First-principles data

compound; symmetry; functional; remark; ΔHf [eV per atom]
monoclinic GaAl2Ir2La2; No. 12; HSE06; -; -0.88
Pd2PtF9; P321; PBEsol; -; -1.17
tetragonal Pd3Pt4Ir; No. 139; HSE06; doubtful: it includes the strain energy of another functional's geometry; 0.01
Y6Rh4Zn5Au; Amm2; PET-OMAD-S (machine-learned potential); -; -0.63
trigonal TiTl2LiCl6; No. 164; MS-PBEl; doubtful: it includes the strain energy of another functional's geometry; -1.43
hexagonal Au8PdAgSr2; No. 187; r2SCAN; -; -0.49
Rb2SrSe2O8; R-3m; AM05; doubtful: it includes the strain energy of another functional's geometry; -1.33
orthorhombic Co2Mn; No. 63; vdW-DF2; doubtful: it includes the strain energy of another functional's geometry; 0.11
PdF4; I41md; SevenNet-0 (machine-learned potential); -; -1.11
orthorhombic CuSbTe; No. 62; SOGGA; -; 0.03
monoclinic Ag16SiGe; No. 12; AM05; doubtful: it includes the strain energy of another functional's geometry; 0.04
hexagonal RuZr6Se2; No. 189; PBEsol; -; -0.78
monoclinic Zn2HgCdTe2Se2; No. 6; PBEsol; -; -0.38
Na2CdTiO4; I-4; PBEsol; -; -2.09
W4Cr9; R-3m; r2SCAN-L; doubtful: it includes the strain energy of another functional's geometry; 0.13
IrSiTe; P21/c; PBEsol; -; -0.51